DFT results

DFT-HSE06 run on Bi(CN2)F (Pmmm) finished: calculated band gap = 1.90 eV
DFT-r2SCAN run on RbCaBr3 (rubidium calcium bromide) (#62) finished: density = 3.45 g/cm³, energy above competing phases = -18 meV/atom, cohesive energy = 3.58 eV/atom
DFT-r2SCAN run on Ge2N3H (Cmc21) finished: formation energy = -0.21 eV per atom
DFT-r2SCAN run on ThCu2Si2 (#139) finished: density = 8.35 g/cm³, energy above competing phases = -77 meV/atom, cohesive energy = 5.21 eV/atom, states at Fermi level = 0.27 per eV per atom
r²SCAN+rVV10 run on TlCuS (P4/nmm) finished: volume = 20.5 Å³ per atom
DFT-r2SCAN run on kesterite copper zinc germanium sulfide (#82) finished: mean electron effective mass = 0.22 electron masses
DFT-r2SCAN run on Zr3AlH (#221) finished: density = 5.85 g/cm³, energy above competing phases = 17 meV/atom, cohesive energy = 5.02 eV/atom, states at Fermi level = 0.63 per eV per atom
r²SCAN+rVV10 run on K2AuSb (#160) finished: density = 5.56 g/cm³, energy above competing phases = 110 meV/atom, cohesive energy = 2.59 eV/atom, states at Fermi level = 0.03 per eV per atom